First-principles data

Crystal	Symmetry	System	Method	Remark	Result
(100)-oriented Cr₃GeN surface	P4̄2₁m	terminated by Cr over CrGeN	r²SCAN	-	Cr magnetic moment (topmost sites, within atomic spheres) 2.87 μB
(110)-oriented La₂₁Mn₈Sn₇C₁₂ surface	Fm3̄m	terminated by 2 Sn over 2 La and 5 La	r²SCAN	-	E_vac − E_F 3.09 eV
Mg₂Ge₃O₈	C2/m	point defect F_O, 8j site at (0.11, 0.23, 0.87)	r2SCAN with HSE06 band edges	-	unpaired-spin count for q = +1 0.00; unpaired-spin count for q = 0 1; unpaired-spin count for q = -1 0.00
HfO2	Pca21	W on Hf's site	HSE06	-	net magnetic moment of the defect with charge +2 0 μB; net magnetic moment of the defect with charge +1 1 μB; net magnetic moment of the defect with charge 0 2 μB; net magnetic moment of the defect with charge -1 3 μB; net magnetic moment of the defect with charge -3 1 μB
(0001)-oriented Ta₇Nb₂ surface	P3̄m1	terminated by a half layer of Nb over Ta	r²SCAN	-	E_vac − E_F 3.76 eV
AlN (aluminium nitride)	-	(B_Al + Ga_Al) complex	r²SCAN	-	lowest energy found relative to the nearest-neighbour configuration for defects 4.37 Å apart in charge state 0 0.08 eV
diamond-cubic carbon	-	C-vacancy-assisted migration of C-site As, -1 charge state	CCSD(T) embedded in RPA+	r2SCAN's barrier changed by -0.77 eV from the smaller supercell to the larger, so it may not be converged in the cell's size; r2SCAN's value in the smaller cell, where this and the later corrections are taken, differs from the larger cell's by 0.47 eV; HSE06's own value at that k-point differs by 0.67 eV from that with the cell's usual sampling, so the defect's levels disperse or its state differs; The program warned of gap_may_close; this method missed its lab check	energy barrier for migration in three dimensions 8.60 eV
(101)-oriented CoPdP surface	P4/nmm	terminated by Pd over Co	r²SCAN	-	Pd surface-atom displacement along the outward normal, referenced to the slab center -0.36 Å
Mg₃ZnO₄	Cm	point defect Ho_Zn, at the chemical potential limit most favorable to the defect	r2SCAN with HSE06 band edges	-	formation energy (charge +1, Fermi level at VBM) -1.91 eV; formation energy (charge 0, Fermi level at VBM) 2.30 eV
(101̄4)-oriented ilmenite-type calcium metastannate surface	-	terminated by O over 2 O	r²SCAN	-	surface energy 1.17 J m-2
Sr2RhGa	R3m	-	r2SCAN+rVV10	-	computed E_g (1L) 0.00 eV
BaNdSn2S6	Pmc21	(010) surface, ending in S over S and Ba	r²SCAN	4f levels left out	computed surface electronic gap 0.46 eV